Computed values

Q: What does r2SCAN give for CaSr5SSe3Te2 in Cm, monoclinic?
A: The computed E_gap is 2.25 eV.

Q: What does HSE06 give for substitutional Ni on the Zn site (Ni_Zn) in wurtzite ZnS (1 in 18) (remark: doubtful)?
A: The computed largest energy gap near the Fermi level is 1.287 eV and the computed electronic gap between occupied and empty levels is 1.287 eV.
As measured, undoped ZnS (2H, P63mc) has a band gap of 3.91 eV (2 K, gap at Gamma).

Task: estimate the r2SCAN result for the (001) In4GeS3 surface in Pmmn, orthorhombic (8.5 Å film).
Answer: surface energy per unit area 0.33 J/m²

Task: estimate the PBEsol result for the (100) CoRhCaP2 surface in I-4m2, tetragonal (3.9 Å film).
Answer: DOS near E_F (about ±0.2 eV) 0.713 states/eV per atom and highest spin moment of any atom 0.000 μB

Task: estimate the TM result for a neutral Fe vacancy (3-fold site) in Fe6B2Si in Immm (36-atom cell).
Answer: DOS near E_F (about ±0.4 eV) 0.795 states/eV per atom, spin polarization around the Fermi energy -27.10 %, cell spin magnetic moment 38.42 μB and highest spin moment of any atom 1.972 μB

Q: What does HSE06 give for Au7Cu2 in P-62m (remark: doubtful)?
A: The DOS near E_F (about ±0.4 eV) is 0.241 states/eV per atom.

Task: estimate the HSE06 result for a neutral vacancy on the P sublattice (V_P) (site 2 of 2) in B4P2AsSb in R3m, rhombohedral (72-atom cell, from the pure elements) (remark: doubtful: it includes the strain energy of another functional's geometry).
Answer: defect formation energy 6.21 eV

Q: What does r2SCAN give for a neutral Ge vacancy (next to 5 Ge and 5 Mo) in Mo2SiGe3 in Cm (36-atom cell)?
A: The mean radial displacement of the defect's first coordination shell (positive outward) is -0.036 Å and the max. displacement of host atoms is 0.244 Å.

Task: estimate the PBEsol result for Ag4Te3SeS2 in Cm, monoclinic.
Answer: computed E_gap 0.00 eV

Task: estimate the r2SCAN+SOC result for substitutional Li on the Pd site (Li_Pd) (next to 7 Ga, 1 Hf and 6 Pd) in Ga2Pd3Hf in P-3m1, trigonal (1 in 18).
Answer: DOS near E_F (about ±0.4 eV) 0.415 states/eV per atom

Task: estimate the mTASK result for the (0001) Al2Zn2Pd3 surface in R-3m, rhombohedral (13.6 Å film).
Answer: computed E_gap 0.00 eV

Task: estimate the optB88-vdW result for the (11-20) surface of La2BiTe in R-3m (9.2 Å film).
Answer: DOS near E_F (about ±0.2 eV) 0.582 states/eV per atom

Task: estimate the r2SCAN result for the (010) surface of Pt7Cu4 in P-1 (13.8 Å film).
Answer: mean nearest-neighbor separation 2.620 Å, extent of the slab's atomic coordinates along the surface normal 12.87 Å and minimum atomic pair distance r_min 2.490 Å

Q: What does rigid-ion Morse (force field) give for SnNi4SiO8 in F-43m, cubic?
A: The bulk elastic modulus is 161 GPa.

Task: estimate the HSE06 result for substitutional In on the Sn site (In_Sn) in SnHfCd2O6 in R3, rhombohedral (1 in 4) (remark: doubtful: it includes the strain energy of another functional's geometry).
Answer: substitutional energy 3.22 eV

Task: estimate the r2SCAN result for substitutional Ru on the In site (Ru_In) in fluorite-type In2Au (25% Ru).
Answer: avg. dopant–NN distance (4 neighbors) 2.743 Å and relative change in volume per atom -8.551 %

Q: What does PBEsol give for CuLiHPS4 in P1, triclinic?
A: The V/N is 17.2 Å³ per atom.

Q: What does PBEsol give for substitutional Mo on the Fe site (Mo_Fe) in Ni5Pt2Fe2Mn in C2/m, monoclinic (1 in 6)?
A: The DOS near E_F (about ±0.4 eV) is 1.049 states/eV per atom, the spin polarization around the Fermi energy is -20.91 %, the cell spin magnetic moment is 31.48 μB and the highest spin moment of any atom is 3.117 μB.

Q: What does LAK give for Fr2As3 in Fmmm, orthorhombic (remark: doubtful: it includes the strain energy of another functional's geometry)?
A: The formation energy is -0.49 eV per atom.

Task: estimate the r2SCAN result for the (10-11) Ni6Nb2Ta5 surface in R-3m, rhombohedral (8.3 Å film).
Answer: computed E_gap 0.00 eV

Q: What does SG4 give for Zn4PdSc in F-43m, cubic?
A: The DOS near E_F (about ±0.4 eV) is 0.660 states/eV per atom.

Task: estimate the r2SCAN result for a neutral vacancy on the S sublattice (V_S) (site 2 of 6) in YNaP2S6 in P-1, triclinic (40-atom cell, from the pure elements).
Answer: defect formation energy 1.21 eV

Task: estimate the PBEsol result for the (110) Y2TeSe surface in P4mm, tetragonal (8.7 Å film).
Answer: vacuum work function 2.89 eV

Q: What does HSE06 give for the (110) BiPbO2Cl surface in Cmcm, orthorhombic (15.3 Å film)?
A: The surface energy per unit area is 0.33 J/m².

Q: What does HSE06 give for the (11-20) surface of ZrPtGe in P63mc (8.6 Å film)?
A: The computed E_gap is 0.00 eV.

Task: estimate the HSE06 result for a neutral Cu-on-Al antisite (Cu_Al) (next to 4 Al, 6 Cu and 2 Zr) in Al5Cu7Zr in C2, monoclinic (26-atom cell).
Answer: DOS near E_F (about ±0.4 eV) 0.282 states/eV per atom

Q: What does r2SCAN give for Al4CuNi in P-3m1, trigonal?
A: The formation energy is -0.21 eV per atom.

Task: estimate the HSE06 result for Al3In4PAs6 in R3m, rhombohedral.
Answer: computed largest energy gap near the Fermi level 1.201 eV and computed electronic gap between occupied and empty levels 1.201 eV

Task: estimate the r2SCAN result for substitutional Au on the Ni site (Au_Ni) in Zn3Ni2Rh in P4/mmm, tetragonal (1 in 8).
Answer: substitutional energy 0.22 eV

Task: estimate the r2SCAN50 result for ZnV2O4 in R3m (remark: doubtful).
Answer: computed largest energy gap near the Fermi level 7.154 eV

Task: estimate the r2SCAN result for the (100) MoSi2-type AlAu2 surface (11.7 Å film).
Answer: mean nearest-neighbor separation 2.676 Å, extent of the slab's atomic coordinates along the surface normal 9.918 Å and minimum atomic pair distance r_min 2.630 Å

Task: estimate the LDA result for substitutional As on the S site (As_S) (site 2 of 3) in CuY3SiS7 in P63, hexagonal (1 in 14) (remark: doubtful).
Answer: cell spin magnetic moment 0.000 μB and highest spin moment of any atom 0.000 μB